First-principles data

crystal	space group	case	theory	tensile surface stress averaged over directions [N/m]
O<sub>6</sub>SbScTi	#163	(11-20) slab, top layer 2 O, then O	DFT-r2SCAN	1.2
BaIr2O6	P-31m	(0001) surface, ending in half a plane of Ba over 3 O	DFT-r2SCAN	-0.5
Mg<sub>5</sub>TiZn<sub>6</sub>	#65	(001) slab, top layer half a layer of Mg, then 3 Zn	DFT-r2SCAN	1.6
Pd2Se	C2/c	(310) surface, ending in PdSe over Pd	DFT-r2SCAN	-0.3